Calculated properties

We ran r2SCAN+rVV10 on the reaction N-H* + SiH3Me → N-SiH2Me* + H2 (first ligand exchange) on β-Si3N4(0001) terminated with 6.0 NH2 and 6.0 NH groups per nm² (periodic cell with a 1.50 nm² cross section) and found that its length of the new silicon–nitrogen bond in the reaction product is 1.71 angstrom.